clean Ta(110), ordered monolayer of the phosphonic acid C7H9O3P (R-PO(OH)2 → RPO3H* + ½ H2, R = benzyl), 4.35 molecules/nm², 2 per cell
functional: rev-vdW-DF2
⟨N_bonds⟩ (molecule–surface): 3 per molecule
mean d(O_mol–Ta_surf): 2.25 angstrom

bare Cu(110), ordered monolayer of the amine C6H7N (R-NH2 → RNH2*, R = phenyl), 3.72 molecules per nm², 1 per cell
functional: rev-vdW-DF2
⟨N_bonds⟩ (molecule–surface): 1 per molecule
molecule–substrate bond length d(N–Cu): 2.13 angstrom

clean Ir(111), ordered monolayer of the thiol C12H10S (R-SH → RS* + ½ H2, R = biphenyl-4-yl), 3.93 molecules/nm², 2 per cell
functional: rev-vdW-DF2
⟨N_bonds⟩ (molecule–surface): 3 per molecule
mean d(S_mol–Ir_surf): 2.54 angstrom

clean Mo(110), ordered monolayer of C6H6O (R-OH → RO* + ½ H2, R = phenyl), 3.58 molecules/nm², 1 per cell
functional: rev-vdW-DF2
remark: a ring has leant over, and binds through its carbons
⟨N_bonds⟩ (molecule–surface): 7 per molecule
mean d(O_mol–Mo_surf): 2.26 angstrom
mean d(C_mol–Mo_surf): 2.50 angstrom

clean Ag(111), ordered monolayer of the phosphonic acid C6H7O3P (R-PO(OH)2 → RPO3H* + ½ H2, R = phenyl), 4.63 molecules/nm², 2 per cell
functional: rev-vdW-DF2
⟨N_bonds⟩ (molecule–surface): 3 per molecule
mean d(O_mol–Ag_surf): 2.35 angstrom